crystal, symmetry, system, method, remark, WF [eV]
WP₂, Cmc2₁, "(100) surface, d_slab = 7.9 Å", rev-vdW-DF2, -, 4.90
GdPdIn, P6̄2m, "(101̄0) surface, d_slab = 19.7 Å", r2SCAN, -, 3.32
Nb₂Ir₂In, P4/mbm, "(100) surface, d_slab = 11.5 Å", rev-vdW-DF2, -, 4.48
Zr4CuSe4S4, F-43m, "(001) surface, 5.2 Å film", HSEsol, doubtful, 4.07
HfTiNbSn, -, "(110)-cut slab, ≈12-Å-thick layer", HSE06, -, 4.47
SrLa₄Te₅, I4/mmm, "(100) surface, d_slab = 4.5 Å", AM05, -, 2.47
CaCoSb₂, -, "(101)-cut slab, film thickness ~8 Å, plane indexed on the ordered lattice, P replacing the outermost Sb atoms", r2SCAN, -, 4.21
HfPdSi, Pnma, "(001) surface, d_slab = 11.3 Å", r2SCAN, -, 3.87